Calculated properties

* Zn2SiO4 with an amorphous structure, reaction Zn-O + H2 → Zn-H + H-O of one molecule with one Zn-O bond, at the bond with the lowest transition state found: rev-vdW-DF2 on r2SCAN+rVV10 geometries (remark: barely checked against measurements; a learned potential made the glass; probably about 0.2 eV too low, to judge by coupled cluster on molecules; the search is unsure in glasses with a metal; reducing the cations instead may be far more favourable; the attacked bond doesn't fully break; a higher saddle may lie on the way) barrier height from the molecule's lowest-energy configuration adjacent to the bond 0.27 eV
* reaction Ir(C2H4)2(acac)* → Ir(CH3C(O)CC(CH3)O)(C2H4)2* + H* on Ir(111) precovered with 11.2 Al per nm², 1.61 nm² cell, acac: acetylacetonate: optB88-vdW//rev-vdW-DF2 (remark: the same calculation in rev-vdW-DF2 missed its lab check on clean surfaces' barriers; the barrier may be too high, as the path starts above the reactants' lowest state; the surface itself rearranges; the search may have missed a lower arrangement of the layer) E_a,app (from the gas-phase reactant) -1.91 eV
* amorphous In-Zn oxide (In:Zn = 1:5), O atom (bonded to 2 In and 2 Zn; 2.32 Å from the defect) at interstitial H (charge -1; as a hydroxyl; nearest metals Zn at 2.3 Å, Zn at 2.3 Å, Zn at 2.6 Å, In at 2.6 Å and In at 2.6 Å): r²SCAN (remark: not checked against measurements; a learned potential made the glass; metals trap two of the electrons, and in HSE06 such forms are almost never as stable as charge +1; without the cell's charged background, about 0.2 eV higher per unit of positive charge; with the core hole its sign may differ) initial-state O 1s core-level binding energy shift relative to the O average in the defect-free film -0.20 eV, initial-state O 1s core-level shift (CLS) from the same atom's binding energy in the pristine structure -0.01 eV
* protolytic elimination of C2H6 from Al(C2H5)2(CH3O) + CH3OH to form Al(C2H5)(CH3O)2 in the gas phase: ωB97M-V//ωB97X-D3(BJ) enthalpy change from reactants to products at 298 K -146.5 kJ mol⁻¹, reaction free energy ΔG at 100 °C and 1 bar -140.8 kJ mol⁻¹, reaction free energy ΔG at 200 °C and 1 bar -139.0 kJ mol⁻¹, reaction free energy ΔG at 300 °C and 1 bar -137.0 kJ mol⁻¹, reaction free energy ΔG at 400 °C and 1 bar -134.9 kJ mol⁻¹
* gas-phase dissociative ionization e⁻ + ScH(iPr)2 → ScH(iPr)⁺ + iPr + 2 e⁻: r2SCAN-D4//ωB97X-D3(BJ) (remark: not checked against measurements) thermodynamic threshold (T = 0 K) 8.14 eV
* amorphous 3:1:1 indium-gallium-zinc oxide, O atom (bonded to 2 In and 1 Ga; 2.76 Å from the defect) at interstitial H (charge -1; as H on metal; nearest metals Zn at 1.7 Å, In at 1.8 Å, Zn at 2.8 Å, Ga at 3.1 Å and In at 3.2 Å): r²SCAN (remark: not checked against measurements; a learned potential made the glass; usually not the lowest form at this charge; without the cell's charged background, about 0.2 eV higher per unit of positive charge; with the core hole its sign may differ) initial-state O 1s core-level binding energy shift relative to the O average in the defect-free film 0.05 eV, initial-state O 1s core-level shift (CLS) from the same atom's binding energy in the pristine structure -0.33 eV
* rhombohedral Bi2Te3 (R-3m), Br on Te's site, on the 3a site with 6 Bi neighbours at a mean 3.27 Å, with the pure elements as reservoirs: rev-vdW-DF2 with HSE06 band edges (remark: not checked against measurements) formation energy ΔE_f with the Fermi level at the center of the bandgap -0.61 eV, stable charge state q at midgap E_F 1 e
* bare monoclinic-phase HfO2 (-111) substrate, O atom (bonded to C, and to Hf of the surface; O-C 1.19 Å, O-surface Hf 2.32 Å) of intact adsorbed CoCp(CO)2, coverage 0.76 per nm²: r2SCAN+rVV10 vertical distance above the highest heavy atom of the adsorbate-free surface 0.8 Å